At the r²SCAN+SOC level, CsCaBiO3 (P21/m) shows a r2SCAN gap with SOC of 2.79 eV.

According to r²SCAN+SOC, SrInBi (P3m1) has a r2SCAN gap with SOC of 0.00 eV.

According to r²SCAN+SOC, CuAsF6 (P-31c) has a r2SCAN gap with SOC of 0.13 eV.

At the r²SCAN+SOC level, CaAu2GeSe2S2 (C2) shows a r2SCAN gap with SOC of 1.20 eV.

At the r²SCAN+SOC level, FrTlF3 (Fm-3m) shows a r2SCAN gap with SOC of 2.67 eV.

At the r²SCAN+SOC level, Sr2LaSbO6 (R-3) shows a r2SCAN gap with SOC of 4.63 eV.

At the r²SCAN+SOC level, LiPbInO4 (Imma) shows a r2SCAN gap with SOC of 1.69 eV.

At the r²SCAN+SOC level, LaTiVO6 (P3) shows a r2SCAN gap with SOC of 2.93 eV.

According to r²SCAN+SOC, Na2(NH3)8P3H3 (P2_1/m) has a r2SCAN gap with SOC of 2.75 eV.

At the r²SCAN+SOC level, K2Zn2Si8O19 (C2) shows a r2SCAN gap with SOC of 4.92 eV.

At the r²SCAN+SOC level, Na2Tl2PtO6 (C2/m) shows a r2SCAN gap with SOC of 1.30 eV.

At the r²SCAN+SOC level, Rb3Bi2SbTe6 (C2/m) shows a r2SCAN gap with SOC of 0.66 eV.

According to r²SCAN+SOC, Cs2TlCa2Cl7 (I4/mmm) has a r2SCAN gap with SOC of 4.53 eV.

According to r²SCAN+SOC, RbCu2SbBr6 (R-3) has a r2SCAN gap with SOC of 1.93 eV.

At the r²SCAN+SOC level, YZnPS (R-3m) shows a r2SCAN gap with SOC of 1.35 eV.

According to r²SCAN+SOC, ScOF (P2_1/c) has a r2SCAN gap with SOC of 5.20 eV.

According to r²SCAN+SOC, KZn(HPO4)(H2PO4)·H2O (P-1) has a r2SCAN gap with SOC of 5.25 eV.

According to r²SCAN+SOC, C12H22O2 (P2_1) has a r2SCAN gap with SOC of 5.06 eV.

According to r²SCAN+SOC, C28H20Cl6N4 (P-1) has a r2SCAN gap with SOC of 1.74 eV.

At the r²SCAN+SOC level, Ba2PaO3N (Immm) shows a r2SCAN gap with SOC of 1.82 eV.

According to r²SCAN+SOC, C6H8N2 (P2_1/c) has a r2SCAN gap with SOC of 2.80 eV.

At the r²SCAN+SOC level, C7H14Cl2N6OS2 (P-1) shows a r2SCAN gap with SOC of 3.06 eV.

According to r²SCAN+SOC, C21H16FN (P-1) has a r2SCAN gap with SOC of 2.87 eV.

According to r²SCAN+SOC, Pb3O(BO3)F (Pbcm) has a r2SCAN gap with SOC of 2.49 eV.